Computed values

PBE0-D3(BJ) run on the gas-phase reaction Ir(EtCp)(cod) → Ir(cod) + EtCp, cod: 1,5-cyclooctadiene (remark: not checked against measurements) finished: enthalpy of reaction at 298 K = 465.8 kJ mol⁻¹, reaction entropy change, ΔS_r, at 298 K and 1 bar = 222 J/(mol K)
PW6B95-D3(BJ)//ωB97X-D3(BJ) run on the gas-phase protolysis BCl3 + HN(CH3)2 → BCl2N(CH3)2 + HCl finished: ΔH_rxn at 298 K = -66.7 kJ mol⁻¹